Computed values

We ran LDA on CuAu-ordered copper indium selenide (under biaxial strain of +3% in the (001) plane) and found that its E$_{strain}$ is 8.020 meV atom⁻¹ and its mean biaxial stress (tension positive) is 1.761 GPa.

We ran r²SCAN on elemental silicon-III (under biaxial strain of -1% in the (001) plane) and found that its E$_{strain}$ is 2.615 meV atom⁻¹ and its mean biaxial stress (tension positive) is -2.333 GPa.

We ran GGA-PBEsol on Na$_{3}$HF$_{2}$ in Immm, No. 71 (under uniaxial strain of +1.6% in the [001] direction) and found that its E$_{strain}$ is 0.632 meV atom⁻¹ and its applied uniaxial stress (σ > 0 for tension) is 0.983 GPa.

We ran CHGNet 0.3.0 (machine-learned potential) on Ag$_{3}$AlGa$_{2}$O$_{6}$ in C2/m, No. 12 (under uniaxial strain of +2% in the [001] direction) and found that its E$_{strain}$ is 1.936 meV atom⁻¹ and its applied uniaxial stress (σ > 0 for tension) is 2.536 GPa.

When BeTe (beryllium telluride) in F$\bar{4}$3m, No. 216 (under uniaxial strain of -0.75% in the [110] direction) is calculated with PBEsol+D3(BJ)+SOC, the E$_{strain}$ is 0.424 meV atom⁻¹ and the applied uniaxial stress (σ > 0 for tension) is -0.832 GPa.

We ran PET-MAD-S 1.6 (machine-learned potential) on LiAuH$_{2}$ in R$\bar{3}$m, No. 166 (under uniaxial strain of -1.5% in the [0001] direction) and found that its E$_{strain}$ is 0.592 meV atom⁻¹ and its applied uniaxial stress (σ > 0 for tension) is -1.245 GPa.

When Au2BrI in P-421m (+1% uniaxial strain along [110]) is calculated with rVV10, the E$_{strain}$ is 0.166 meV atom⁻¹ and the applied uniaxial stress (σ > 0 for tension) is 0.171 GPa.

We ran r²SCAN on CuCdAlS$_{3}$ in Cm, No. 8 (under biaxial strain of +2% in the (001) plane) and found that its E$_{strain}$ is 4.878 meV atom⁻¹ and its mean biaxial stress (tension positive) is 1.888 GPa.

When ordered MgAs$_{0.5}$P$_{3.5}$ in P1, No. 1 (under biaxial strain of +1% in the (001) plane) is calculated with r2SCAN+D3(BJ), the E$_{strain}$ is 1.486 meV atom⁻¹ and the mean biaxial stress (tension positive) is 1.189 GPa.

We ran r²SCAN on TlHfS$_{2}$Cl in P2$_{1}$/m, No. 11 (under uniaxial strain of -3% in the [010] direction) and found that its E$_{strain}$ is 6.941 meV atom⁻¹ and its applied uniaxial stress (σ > 0 for tension) is -2.829 GPa.

When Be2PN3 in Cmc21 (+0.75% uniaxial strain along [001]) is calculated with rMS-RPBEl, the E$_{strain}$ is 0.637 meV atom⁻¹ and the applied uniaxial stress (σ > 0 for tension) is 3.949 GPa.

We ran r²SCAN on Al3AsSb2 in P3m1 (-1.6% biaxial strain in the (0001) plane) and found that its E$_{strain}$ is 6.010 meV atom⁻¹ and its mean biaxial stress (tension positive) is -2.254 GPa.

When Cu3Au-type Mn$_{3}$Ge (under biaxial strain of -2% in the (001) plane) is calculated with LAK (remark: doubtful), the E$_{strain}$ is 2.520 meV atom⁻¹ and the mean biaxial stress (tension positive) is -1.536 GPa.

When MnAlSn in Pnma, No. 62 (under biaxial strain of +1.6% in the (001) plane) is calculated with PET-OMat-S (machine-learned potential), the E$_{strain}$ is 2.537 meV atom⁻¹ and the mean biaxial stress (tension positive) is 1.800 GPa.

We ran GGA-PBEsol on Mg$_{4}$Cd$_{2}$TeSe$_{5}$ in P1, No. 1 (under uniaxial strain of -2% in the [001] direction) and found that its E$_{strain}$ is 1.417 meV atom⁻¹ and its applied uniaxial stress (σ > 0 for tension) is -0.793 GPa.

When TeSe$_{2}$ in C2/m, No. 12 (under uniaxial strain of +1% in the [001] direction) is calculated with optPBE-vdW, the E$_{strain}$ is 0.349 meV atom⁻¹ and the applied uniaxial stress (σ > 0 for tension) is 0.381 GPa.